r2SCAN meta-GGA gives Zr6BBi2 [P-62m, hexagonal] an energy of formation of -0.48 eV/atom.
r2SCAN meta-GGA gives LuAgPb [P-62m, hexagonal] an energy of formation of -0.36 eV/atom.